{"formula": "K3Cu2Au12", "sg": "Cmmm, no. 65", "xc": "r2SCAN", "net magnetic moment [μB per atom]": 0.0}
{"formula": "ScTiN", "sg": "Cmmm, no. 65", "xc": "r2SCAN", "net magnetic moment [μB per atom]": 0.0}